SnNiFeMn (F-43m); r2SCAN (remark: metallic, and in good metals electrons carry most of the heat); bulk over shear modulus: 2.03; longitudinal sound speed: 5.23 km/s; transverse sound speed: 2.85 km/s; mean sound speed: 3.18 km/s; Debye temperature: 395 K; minimum lattice thermal conductivity: 1.1 W/(m K)
NbSrO2N (P42/mcm); r2SCAN shifted to the HSE06 gap; refractive index at 589 nm (across c): 3.65; refractive index at 589 nm (along c): 2.35
Mn3F8 (Cc); r2SCAN+U+rVV10; formation energy: -2.7 eV/atom
Sc2RuZnC (P4/mmm); r2SCAN; quadrupole coupling size (Ru): 264 MHz; highest NQR line (Ru): 79.3 MHz; field gradient Vzz (Zn): -1.44 ×10²¹ V/m²; field gradient's asymmetry (Zn): 0.00; quadrupole coupling size (Zn): 4.24 MHz; highest NQR line (Zn): 1.27 MHz